Simulation summary

At the DFT (PBEsol) level, the (100) surface of InAu3Sn (Pmmn) (3.7 Å film) shows a calculated band gap of 0.00 eV. At the HSE06 hybrid DFT level, a neutral Ni-on-Au antisite in La2Ni3AuAs4 (P-4m2) (40-atom cell) shows a density of states within about 0.4 eV of the Fermi level of 0.312 states/eV per atom.